Computed values

compound  space group  functional  excess of the smallest direct bandgap over the fundamental bandgap at the DD-r2SCANH level [eV]
N3PTi  Cc  DD-r²SCANH  0.04